Relaxed structures from a DFT study of an O vacancy near the interface of SiO2 on Si0.75Ge0.25(110) strained to Si

They can include metastable forms and reference structures, such as a clean host or a free molecule. Learned potentials proposed many of the starting structures, and made any amorphous part.

A periodic cell (Ge48H12O145Si256), relaxed in HSE06:
461
Lattice="10.8886 11.5491 0 -10.8886 11.5491 0 -0.1192 0.8476 31.2664" pbc="T T T"
Si 1.509 4.101 0.55
Si 1.503 15.654 0.547
Si -2.921 6.086 0.645
Si -9.395 11.871 0.636
Si 1.497 11.874 0.642
Si -2.953 13.725 0.645
Si -2.923 17.64 0.596
Si 2.861 6.047 0.673
Si 1.464 7.908 0.669
Si -8.159 9.886 0.723
Si 2.728 9.886 0.73
Si 7.932 13.721 0.658
Si 2.866 17.59 0.684
Si 1.471 19.453 0.655
Si 6.7 8.039 0.828
Si -2.823 9.943 0.818
Si 8.05 9.947 0.794
Si -7.992 13.756 0.788
Si 2.893 13.762 0.787
Si -4.202 15.698 0.835
Si -4.179 8.04 0.857
Si -4.254 11.78 0.869
Si 6.619 11.782 0.869
Si 6.686 15.694 0.857
Si -1.403 17.582 2.449
Si 0 0.308 2.514
Si -1.39 2.21 2.472
Si 0.02 4.129 2.463
Si -1.393 6.03 2.476
Si 0.002 11.859 2.52
Si -1.391 13.761 2.465
Si 0.013 15.682 2.455
Ge 0.016 7.957 2.586
Si -1.348 9.932 2.626
Ge 0.012 19.506 2.567
Si -1.355 21.48 2.604
Si 4.027 6.051 2.711
Si -6.898 9.911 2.709
Si 3.991 9.908 2.712
Si 4.027 17.6 2.72
Ge -5.496 7.999 2.808
Ge 5.397 7.996 2.796
Si -5.542 11.804 2.795
Si 5.341 11.805 2.798
Si -6.839 13.737 2.797
Si 4.044 13.738 2.798
Ge -5.479 15.682 2.815
Ge 5.404 15.679 2.829
Si 1.287 4.168 4.495
Si -2.684 6.05 4.504
Si -9.654 11.823 4.548
Si -2.728 13.749 4.469
Si 8.163 13.749 4.475
Si 1.28 15.719 4.489
Si -2.686 17.6 4.489
Si 2.673 6.052 4.608
Si 1.303 7.947 4.623
Ge -8.245 9.907 4.647
Ge -2.701 9.911 4.609
Ge 8.186 9.91 4.596
Si -4.102 11.845 4.624
Si 1.237 11.823 4.551
Si 6.787 11.846 4.623
Si 2.666 17.602 4.607
Si 1.296 19.497 4.611
Si -4.06 7.95 4.682
Si 6.826 7.95 4.678
Ge 2.648 9.907 4.654
Ge -8.277 13.754 4.652
Ge 2.607 13.757 4.653
Si -4.028 15.686 4.666
Si 6.862 15.685 4.673
Si -0.036 0.246 6.515
Ge -1.419 2.173 6.487
Ge -0.015 4.157 6.503
Si 4.086 6.048 6.51
Si -1.387 6.094 6.472
Si -0.034 11.795 6.518
Ge -1.421 13.72 6.481
Ge -0.022 15.706 6.497
Si -1.393 17.644 6.462
Si 4.082 17.597 6.505
Si -5.452 7.976 6.577
Si -0.021 7.983 6.561
Si 5.44 7.976 6.584
Si -6.802 9.903 6.57
Si -1.372 9.892 6.587
Si 4.09 9.903 6.577
Si -5.427 11.81 6.566
Si 5.464 11.813 6.567
Ge -6.809 13.761 6.597
Ge 4.078 13.762 6.595
Si -5.415 15.699 6.561
Si 5.472 15.7 6.563
Si -0.027 19.533 6.55
Si -1.377 21.442 6.579
Ge -2.761 6.068 8.428
Ge -2.764 17.617 8.425
Si 1.343 4.113 8.49
Ge 2.727 6.058 8.485
Si -4.138 8.012 8.529
Si 1.345 8.003 8.485
Si 6.75 8.012 8.546
Si -8.146 9.876 8.505
Si -2.738 9.901 8.502
Si 2.749 9.877 8.515
Si 8.148 9.902 8.499
Ge -9.54 11.819 8.476
Si -4.093 11.818 8.493
Ge 1.353 11.819 8.478
Si 6.797 11.821 8.494
Si -2.76 13.741 8.469
Si 8.131 13.744 8.476
Si -8.182 13.774 8.539
Si 2.705 13.776 8.536
Si -4.111 15.654 8.498
Si 1.336 15.662 8.482
Si 6.779 15.655 8.497
Ge 2.72 17.605 8.474
Si 1.339 19.551 8.475
Si -1.391 2.194 10.399
Si 0 4.091 10.42
Ge -1.334 6.068 10.402
Si 4.088 6.093 10.447
Si 0.028 8.026 10.439
Si -1.369 9.903 10.415
Si -10.921 11.823 10.443
Ge -5.479 11.815 10.448
Si -0.027 11.82 10.443
Ge 5.413 11.82 10.45
Si -1.393 13.737 10.39
Si -0.01 15.637 10.41
Ge -1.342 17.617 10.401
Si 4.083 17.64 10.429
Si 0.022 19.575 10.429
Si -1.373 21.453 10.415
Si -5.453 7.99 10.483
Si 5.441 7.991 10.517
Si -6.851 9.862 10.472
Si 4.045 9.864 10.486
Si -6.874 13.753 10.472
Si 4.015 13.756 10.469
Ge -5.466 15.676 10.467
Ge 5.423 15.677 10.462
Si -2.749 13.743 12.314
Si 8.15 13.751 12.33
Si 1.321 15.654 12.35
Ge 2.68 17.618 12.349
Si 1.333 4.109 12.363
Ge -2.74 6.058 12.39
Ge 2.693 6.075 12.377
Si -4.136 7.995 12.438
Si 1.318 8.026 12.415
Si -8.178 9.903 12.418
Ge -2.716 9.901 12.391
Si 2.724 9.898 12.437
Ge 8.168 9.903 12.393
Si -9.541 11.806 12.362
Si -4.106 11.837 12.403
Si 1.357 11.801 12.361
Si 6.789 11.844 12.404
Si -8.206 13.738 12.4
Si 2.68 13.739 12.394
Si -4.098 15.646 12.42
Si 6.794 15.647 12.412
Ge -2.749 17.609 12.393
Si 1.311 19.574 12.403
Si 6.75 7.998 12.492
Ge -1.352 13.763 14.236
Ge -1.342 2.232 14.262
Si 0.044 4.171 14.319
Si -1.341 6.069 14.313
Si -5.466 11.827 14.32
Si 5.425 11.825 14.316
Si -6.823 13.725 14.303
Si 4.064 13.721 14.294
Si -5.456 15.626 14.337
Si 5.431 15.621 14.32
Si 0.012 15.709 14.294
Si -1.357 17.62 14.317
Ge 4.108 17.617 14.325
Ge 4.118 6.078 14.366
Si -5.457 8.037 14.392
Si -0.006 7.982 14.367
Si -6.852 9.922 14.385
Si -1.39 9.861 14.38
Si 4.048 9.915 14.416
Ge 0.034 11.775 14.351
Si -0.021 19.532 14.351
Si -1.401 21.41 14.383
Ge 0.021 23.33 14.355
Si 5.453 8.038 14.49
Si 1.467 15.652 16.142
Si 1.506 4.131 16.181
Ge -2.807 6.058 16.192
Si -4.125 11.826 16.245
Si 6.764 11.825 16.237
Ge -2.681 13.743 16.244
Si 2.784 13.723 16.247
Si 6.749 15.638 16.249
Ge -2.807 17.607 16.215
Si 2.795 6.069 16.339
Si -2.809 9.906 16.254
Si 8.082 9.904 16.274
Si 1.383 11.841 16.334
Si -9.517 11.857 16.333
Si -8.096 13.727 16.26
Ge 8.209 13.742 16.27
Si -4.141 15.639 16.27
Si 2.738 17.587 16.261
Si -4.196 8.019 16.388
Ge 1.327 7.976 16.383
Si -8.172 9.927 16.372
Si 2.742 9.919 16.413
Ge 1.312 19.521 16.358
Si 6.703 8.017 16.539
Si -1.368 5.938 18.047
Si 0.197 4.2 18.069
Si -1.202 13.863 18.136
Si 0.204 15.735 18.062
Si -1.36 17.47 18.061
Si -1.208 2.328 18.175
Si -0.23 7.975 18.249
Si -1.475 9.973 18.158
Si -5.427 11.799 18.203
Si -0.022 11.807 18.235
Si 5.462 11.799 18.188
Si -6.762 13.733 18.206
Si 4.12 13.727 18.189
Si 5.453 15.65 18.212
Si -5.431 15.658 18.246
Si 4.046 17.531 18.199
Si -0.227 19.517 18.239
Si -1.455 21.53 18.162
Si 4.106 6.029 18.314
Si -0.011 23.368 18.257
Si -5.6 7.945 18.369
Si -6.881 9.979 18.372
Si 4.032 9.963 18.436
Si 5.383 7.971 18.669
O -2.257 14.268 19.333
O -2.28 5.497 19.352
H -7.687 13.715 19.377
H 3.202 13.717 19.365
O 8.664 14.303 19.399
O -2.286 17.024 19.361
O 1.026 4.346 19.5
O -4.454 11.725 19.528
O 6.489 11.793 19.476
O 1.057 15.871 19.479
O 3.117 5.943 19.616
O -2.346 10.128 19.552
O 8.552 10.122 19.551
O -10.018 11.593 19.627
O 0.845 11.591 19.613
O -4.485 15.626 19.603
O 6.402 15.637 19.563
O 3.117 17.509 19.554
O -4.794 7.684 19.801
O -7.748 10.291 19.75
O 3.134 10.329 19.778
Si -2.915 4.122 19.927
Si -2.904 15.63 19.918
Si 7.42 10.875 20.416
Si 1.917 16.877 20.418
Si 1.889 5.332 20.453
Si 0.274 7.937 20.528
Si -3.454 10.868 20.456
Si 0.291 19.471 20.511
Si -9.105 10.649 20.574
Si 1.762 10.671 20.578
O 1.005 6.563 21.005
O 1.088 9.262 20.978
O 1.02 18.094 20.981
O 1.1 20.794 20.971
Si 6.009 8.181 21.111
O 6.572 9.707 21.147
H -1.038 7.981 21.197
H -1.024 19.516 21.173
Si -4.764 8.198 21.328
O -4.216 9.717 21.297
O -2.646 4.135 21.492
O -2.806 11.906 21.508
O 8.056 11.869 21.515
O -2.571 15.57 21.469
O 2.441 4.508 21.712
O 2.493 16.063 21.672
O 4.574 8.19 21.902
O -6.238 8.234 22.01
O -8.935 11.439 21.961
O 1.914 11.486 21.95
O -3.941 18.781 22.097
O -3.885 7.223 22.296
O -7.849 13.642 22.584
O 3.079 13.654 22.584
O -5.981 15.5 22.563
O 4.939 15.525 22.574
Si -7.574 15.221 22.749
Si 3.345 15.238 22.737
Si -2.184 4.586 22.947
Si -2.181 16.136 22.907
O -1.77 17.706 22.882
O -1.706 6.14 23.024
Si -3.19 12.388 23
Si 7.661 12.362 23.001
O -4.309 13.543 23.005
O 6.593 13.562 23.006
Si -8.842 12.51 23.162
Si 2.058 12.543 23.157
Si -2.855 18.823 23.342
O -0.963 3.674 23.447
Si -2.778 7.266 23.496
Si 4.415 8.316 23.514
O -0.934 15.311 23.487
O -2.528 20.412 23.527
O 0.657 1.644 23.633
Si -6.42 8.349 23.615
O 0.695 13.269 23.643
Si -4.833 14.951 23.577
Si 6.067 14.961 23.602
O -2.447 8.855 23.671
O 6.939 11.14 23.737
O -3.541 4.375 23.824
O -3.839 11.156 23.782
O 8.987 12.779 23.799
O -1.867 12.865 23.762
O -3.559 15.933 23.754
O 3.211 9.3 23.905
O -7.642 9.311 23.99
O 5.805 8.858 24.149
Si -0.721 2.252 24.183
O 4.058 6.865 24.157
Si -0.689 13.869 24.185
O 4.11 18.431 24.217
O 2.916 4.031 24.284
O -5.037 8.914 24.254
Si 7.188 9.678 24.328
O 2.924 15.607 24.264
Si -3.632 9.708 24.416
O -8.231 11.785 24.477
O 2.66 11.778 24.452
H 0.39 9.17 24.781
O 0.793 10.038 24.793
H 0.423 20.705 24.792
O 0.808 21.579 24.835
Si 2.388 10.252 24.925
O -3.055 18.406 24.935
Si -8.49 10.267 24.981
O -5.551 14.822 25.031
O 5.323 14.819 25.042
O -3.049 6.845 25.057
Si -6.991 15.35 25.558
Si 3.88 15.353 25.554
Si 3.606 6.707 25.71
Si 3.589 18.254 25.743
O -0.796 2.518 25.787
O -0.779 14.098 25.792
O 1.985 18.511 25.838
O 2.008 6.969 25.861
O 7.571 9.876 25.884
O -3.274 9.932 25.973
O -0.59 7.144 26.138
O -0.62 18.698 26.102
Si -2.114 18.036 26.21
O -1.818 4.877 26.341
O 4.015 5.249 26.275
Si -2.071 6.471 26.295
O -1.863 16.439 26.294
O 3.985 16.789 26.3
H 6.718 12.235 26.401
O 4.396 7.845 26.526
O -8.006 10.036 26.513
O 2.878 9.996 26.452
H -4.224 12.254 26.483
O -7.609 14.248 26.543
O 3.243 14.245 26.521
O -6.541 7.839 26.591
Si 0.813 7.039 26.944
Si 6.79 10.869 26.917
Si -1.446 15.017 26.944
Si 0.782 18.596 26.914
Si -1.427 3.436 26.961
Si -4.108 10.89 26.995
O 5.317 10.284 27.133
Si 4.092 9.268 27.233
O -5.559 10.251 27.192
Si -6.81 9.271 27.29
O -2.743 7.034 27.647
O -2.765 14.365 27.632
O -2.809 18.588 27.562
O 8.135 14.358 27.653
O -9.495 12.862 27.817
O 1.376 12.869 27.819
O 0.898 5.768 27.907
O 1.004 8.311 27.904
O 0.874 17.341 27.897
O 0.988 19.874 27.865
Si -8.224 13.839 27.965
Si 2.644 13.851 27.954
O -0.395 3.594 28.199
O -0.431 15.187 28.195
O -3.395 10.893 28.443
O 7.511 10.863 28.361
O -1.013 12.038 28.578
O 9.884 12.029 28.554
O 2.183 3.636 28.728
O -1.199 9.442 28.735
O 2.159 15.201 28.707
O -1.199 20.98 28.736
Si 0.802 4.466 28.83
O 3.876 8.887 28.795
O 3.746 13.074 28.849
Si 0.783 16.039 28.82
O -3.5 4.964 28.949
O -7.023 8.888 28.852
O -7.13 13.052 28.86
O -3.5 16.517 28.92
Si -3.456 6.56 29.009
Si -10.336 12.123 28.976
Si 0.548 12.129 28.985
Si -3.43 14.922 29.001
Si 7.461 14.918 29.016
Si -3.473 18.115 28.954
O -4.96 7.156 29.092
Si 0.363 9.193 29.075
O 1.122 10.622 29.14
Si -1.951 10.825 29.108
Si 8.932 10.82 29.074
O -4.951 14.413 29.102
O 5.938 14.411 29.103
O -4.981 18.693 29.066
Si 0.366 20.737 29.061
O 1.123 22.166 29.137
Si 4.76 7.998 29.826
Si -6.117 7.994 29.858
Si -6.078 13.632 29.937
Si 4.798 13.642 29.932
O -2.572 6.992 30.308
O -2.578 14.486 30.32
O 8.311 14.479 30.335
O -2.585 18.556 30.253
O 0.556 4.86 30.379
O -10.223 12.869 30.41
O 0.671 12.876 30.417
O 0.554 16.426 30.374
O 0.487 8.531 30.539
O 0.508 20.062 30.519
O 3.765 7.009 30.639
O -2.047 10.914 30.711
O 8.798 10.933 30.672
O 3.788 18.537 30.663
O 5.507 9.002 30.846
O -5.363 12.476 30.805
O 5.506 12.484 30.806
O -5.373 9.001 30.876
H -7.325 10.759 30.858
H 3.559 10.751 30.861
O -6.892 14.609 30.934
O 3.987 14.624 30.926
H -5.306 16.575 30.995
H 5.59 16.583 31.009
